DFT results

formula & symmetry & theory & energy relative to the composition-weighted average of LiAgS and LiAgSe in their Pmn21 forms [meV per atom] \\
\hline
Li₂Ag₂SeS & Pm, #6 & MS1 & 2.735 \\